First-principles data

| formula | symmetry | system | method | remark | isotropic part of the ¹⁷O hyperfine tensor [MHz] | b(¹⁷O) in A∥ = a + 2b [MHz] | CQ(¹⁷O) [MHz] | EFG asymmetry (Vxx − Vyy)/Vzz | net spin within the atom's Voronoi cell [electrons] | site-projected net spin of s character (PAW sphere) [electrons] |
|---|---|---|---|---|---|---|---|---|---|---|
| hexagonal La2O3 | P-3m1 | interstitial H, charge 0, spin 1/2, about D3d symmetry, nucleus: O with 4 La at 2.35 to 2.44 Å and 1 H at 2.47 Å, 2.47 Å from the atom with the most spin, mean of 6 alike | HSE06 | this charge is never the stable one | -11.8 | -9.56 | -0.47 | 0.63 | 0.053 | 0.002 |